Computed values

Calculations on hexagonal Y₃Ni₂Si₂I (P6₃/mmc) with r2SCAN, with faces that a learned potential relaxed and DFT didn't yield a nanoparticle formation energy ΔEf at a size of 5 nm, using slab models relaxed only with a machine-learned interatomic potential of -0.793 eV per atom. With r2SCAN, with faces that a learned potential relaxed and DFT didn't, we obtain for tetragonal K₃NaIr₈Zn₄Ge₈ (P4mm) a nanoparticle formation energy ΔEf at a size of 5 nm, using slab models relaxed only with a machine-learned interatomic potential of -0.211 eV per atom. Calculations on tetragonal magnesium indium telluride (P4̄2m) with PBEsol, with faces that a learned potential relaxed and DFT didn't yield a nanoparticle formation energy ΔEf at a size of 5 nm, using slab models relaxed only with a machine-learned interatomic potential of -0.292 eV per atom. With r2SCAN, with faces that a learned potential relaxed and DFT didn't, we obtain for tetragonal Zr₃Se (P4₂/n) a nanoparticle formation energy ΔEf at a size of 5 nm, using slab models relaxed only with a machine-learned interatomic potential of -0.512 eV per atom. With r2SCAN+rVV10, with faces that a learned potential relaxed and DFT didn't, we obtain for CsNb6P3S6 (P-62m) a nanoparticle formation energy ΔEf at a size of 5 nm, using slab models relaxed only with a machine-learned interatomic potential of -1.141 eV per atom. Calculations on MnTi3O8 (C2/m) with r2SCAN+U, with faces that a learned potential relaxed and DFT didn't yield a nanoparticle formation energy ΔEf at a size of 5 nm, using slab models relaxed only with a machine-learned interatomic potential of -2.798 eV per atom. Calculations on CsLiBeGeP4 (I-4) (face: (0 0 1)) with r2SCAN+rVV10, with faces that a learned potential relaxed and DFT didn't yield a nanoparticle formation energy ΔEf at a size of 5 nm, using slab models relaxed only with a machine-learned interatomic potential of -0.324 eV per atom. With r2SCAN, with faces that a learned potential relaxed and DFT didn't, we obtain for Ni2FeTl (P4/nmm) a nanoparticle formation energy ΔEf at a size of 5 nm, using slab models relaxed only with a machine-learned interatomic potential of 0.303 eV per atom. Calculations on hexagonal KSc₅O₂ (P6̄m2) with r2SCAN, with faces that a learned potential relaxed and DFT didn't yield a nanoparticle formation energy ΔEf at a size of 5 nm, using slab models relaxed only with a machine-learned interatomic potential of -1.331 eV per atom.